- tetragonal Ti<sub>3</sub>Nb<sub>4</sub>WC<sub>8</sub> in I4/mmm, tetragonal: r2SCAN meta-GGA enthalpy of formation -0.70 eV per atom
- KNaTa2O6 in Fm-3m: r2SCAN meta-GGA enthalpy of formation -2.90 eV per atom
- rhombohedral AgAl<sub>5</sub> in R-3m, rhombohedral: revTPSS enthalpy of formation -0.01 eV per atom
- rhombohedral La<sub>3</sub>Ac<sub>4</sub>Po<sub>8</sub> in R-3m, rhombohedral: r2SCAN+rVV10 enthalpy of formation -1.49 eV per atom
- orthorhombic Ba<sub>2</sub>OSe in Pmmn, orthorhombic: r2SCAN+rVV10 enthalpy of formation -2.59 eV per atom
- AlB2-type calcium diboride: r2SCAN meta-GGA enthalpy of formation -0.21 eV per atom
- BN in F-43m: HSE06 hybrid DFT enthalpy of formation -1.29 eV per atom; vs observed: formation enthalpy = -266.8 kJ/mol (cubic (c-BN), 298 K, fluorine combustion calorimetry)
- rhombohedral Mo<sub>4</sub>Te<sub>5</sub>Se<sub>3</sub> in R3m, rhombohedral: r2SCAN+rVV10 enthalpy of formation -0.45 eV per atom
- orthorhombic boron oxide in Imm2, orthorhombic: r2SCAN meta-GGA enthalpy of formation -2.48 eV per atom; vs observed: B2O3 (hexagonal, P3121): formation enthalpy = -2.637 eV/atom
- Mg1 O8 Sb2 Ti1 in Immm: r2SCAN meta-GGA enthalpy of formation -2.27 eV per atom
- Sc3O2S2 in R-3m: r2SCAN+rVV10 enthalpy of formation -3.02 eV per atom
- Ag2CdGeTe4 in I-4m2: r2SCAN meta-GGA enthalpy of formation -0.10 eV per atom